Computed values

Q: What does rev-vdW-DF2//r2SCAN+rVV10 give for Mo(CO)6 adsorbed on a full inhibitor layer of pyridine (bound by pyridine → C5H4N* + ½ H2; 4.7 per nm²), less one molecule per cell, on clean W(110) surface (simulation cell cross-section 1.48 nm²) (remark: not checked against measurements)?
A: The molecular E$_{ads}$, negative for exothermic adsorption is -0.72 eV.